First-principles data

corundum (Al$_{2}$O$_{3}$), Ge incorporated on the Al sublattice adjacent to Mg incorporated on the Al sublattice, defect charge +1, electron spin 1/2, point symmetry ~C1 by hybrid DFT (HSE06) (remark: HSE06, which gave the structure, may spread the hole too far) -> net spin on all the Al atoms -0.02 electrons, net spin on all the Ge atoms 0.00 electrons, net spin on all the Mg atoms 0.00 electrons, net spin on all the O atoms 1.01 electrons
wurtzite AlN [P63mc], O on N's site next to O on N's site, charge -1, spin 1/2, about C1 symmetry by r²SCAN on HSE06 geometries (remark: this charge is never the stable one) -> net spin on all the Al atoms 0.67 electrons, net spin on all the N atoms 0.30 electrons, net spin on all the O atoms 0.03 electrons